First-principles data

trigonal Y$_{11}$VB$_{18}$O$_3$ (#156) by r²SCAN -> cell volume per atom 12 Å3/atom
Zr4AlGe (I422), no spin by r²SCAN -> cell volume per atom 20 Å3/atom
rhombohedral Be$_4$AlO$_4$N (#166) by r²SCAN -> cell volume per atom 7 Å3/atom
trigonal ZnNiFeInO$_5$ (#156) by r²SCAN+U -> cell volume per atom 11 Å3/atom